Q: What does vdW-DF-cx give for SnFBr [P2$_1$/m]?
A: The theoretical band gap is 2.12 eV.

As measured, MnNiF6 (R-3) has a saturation moment per atom of 0.569 μB (LiSbF6 type, 4.2 K, magnetization vs 1/H).
Q: What does sX-LDA give for MnNiF$_6$ [R$\bar{3}$]?
A: The net spin moment is 0.62 Bohr magnetons per atom.

Task: estimate the MACE-MPA-0 (machine-learned potential) result for Sn3Se4 [C2/m] (-1% biaxial strain in the (001) plane).
Answer: volume per atom 29.0 A^3/atom

Q: What does r²SCAN give for Sr2Pd4ZnGe3 [P-4m2]?
A: The volume per atom is 19.7 A^3/atom.

Q: What does SevenNet-l3i5 (machine-learned potential) give for Sn$_6$CuTeSe [P$\bar{6}$]?
A: The formation energy from the elements is 0.04 eV atom⁻¹.

Q: What does rVV10 give for C$_6$H$_7$NO$_3$ [P2$_1$/m] (at 6 GPa) (remark: doubtful: two programs disagree under rVV10)?
A: The CBM effective mass is 2.88 mₑ.

Q: What does HISS give for CaGaAsO [P6$_3$mc]?
A: The B$_0$ is 71 GPa.

Task: estimate the HSE06+D3 result for RhSi$_4$O$_{10}$ [P4/ncc].
Answer: theoretical band gap 2.74 eV

Q: What does WC give for CaPb$_2$Te$_3$ [Immm] (lattice parameters set to CaSn$_2$Te$_3$ values)?
A: The CBM effective mass is 0.15 mₑ.

Q: What does r²SCAN give for VNi$_7$ [I4/mmm]?
A: The density of states within about 0.2 eV of the Fermi energy is 1.205 states/eV per atom.

Task: estimate the DFT-LDA result for Fe$_{10}$CoPt [P$\bar{1}$] (remark: doubtful: it includes the strain energy of another functional's geometry).
Answer: formation energy from the elements 0.06 eV atom⁻¹

Task: estimate the GGA-PBEsol result for lapieite (CuNiSbS$_3$) (ε$_{biax}$ = +1% in the (001) plane, all other strains zero) (remark: doubtful: the gap is so narrow that the bands may be inverted).
Answer: CBM effective mass 0.41 mₑ

Q: What does GW (G₀W₀@HSE06) give for Pb$_5$S$_2$SeTe$_2$ [I4mm] (at 4 GPa)?
A: The theoretical lowest direct band-gap energy E$_{dir}$ is 0.470 eV.

Task: estimate the PBEsol+D3(BJ) result for Cu$_7$Ag [P$\bar{6}$m2] (+1.5% isotropic strain within the (10$\bar{1}$0) plane).
Answer: density of states within about 0.2 eV of the Fermi energy 0.346 states/eV per atom

Q: What does GLLB-SC give for C12O12Ru4S4 [I-43m] (at 3 GPa)?
A: The CBM effective mass is 3.57 mₑ.

Q: What does r²SCAN give for Ti$_5$In$_4$Ge [P4/mmm]?
A: The volume per atom is 18.3 A^3/atom.

Q: What does GGA-PBEsol give for Ir$_5$Pd [P4/mmm] (lattice parameters set to Pt$_5$Pd values)?
A: The B$_0$ is 253 GPa.

Q: What does r²SCAN give for Fe$_4$Co$_3$PdB$_4$ [Amm2]?
A: The volume per atom is 9.4 A^3/atom.

Q: What does MACE-MPA-0 (machine-learned potential) give for CoNi2Pd2 [I4/mmm]?
A: The G$_{VRH}$ is 76.67 GPa, the VRH-averaged elastic modulus E is 202.6 GPa, the C11 is 298.1 GPa, the C12 is 98.48 GPa, the C13 is 164.0 GPa and the C33 is 250.0 GPa.

Q: What does DFT-LDA give for InBiSe2 [R3m] (+1% uniaxial strain along [1-100]) (remark: doubtful: the k-points may have missed a band edge, or a crossing of bands)?
A: The orientationally averaged effective hole mass (harmonic average) is 0.125 mₑ.

Task: estimate the HSE12s result for Na$_8$SF$_6$ [R$\bar{3}$].
Answer: theoretical lowest direct band-gap energy E$_{dir}$ 4.295 eV

Task: estimate the HSE result for TlMgSbBr$_6$ [P$\bar{3}$1m].
Answer: energy relative to the ordered P312 structure 36.40 meV atom⁻¹

Q: What does vdW-DF-cx give for SrAg$_2$GeO$_4$ [I222] (remark: doubtful: it includes the strain energy of another functional's geometry)?
A: The formation energy from the elements is -1.50 eV atom⁻¹.

Q: What does r²SCAN give for Ca$_5$In [C2/m]?
A: The crystal density is 2.325 g/cm^3, the average nearest-neighbor distance is 3.416 Å, the unit-cell parameter a is 13.56 Å, the b is 4.176 Å, the cell parameter along the c axis is 8.388 Å and the conventional-cell β is 108.6 °.